Calculated properties

When the InGa₂Sb₃ (010) surface (Cmc2₁) (film 11.4 angstroms in thickness) is calculated with r2SCAN, the EA is 4.15 eV.

We ran vdW-DF-cx on the KBr₂ (010) surface (C2/m) (film 9.8 angstroms in thickness) (remark: doubtful: it includes the strain energy of another functional's geometry) and found that its surface energy per unit area is 0.20 J/m2.

We ran r²SCAN+D3(BJ) on the neutral sulfur vacancy in Pt₃TeSSe₄ (P3m1) (cell size N_atoms = 36) and found that its avg. 1NN radial relaxation around the defect (+ outward, − inward) is 0.160 angstrom and its maximum atomic displacement in the host lattice is 0.330 angstrom.

When Mg₂HgZn₃Te₆ (P3m1) is calculated with HISS, the calculated largest eigenvalue gap in the neighborhood of the Fermi level is 1.677 eV and the calculated energy gap between occupied and unoccupied states is 1.677 eV.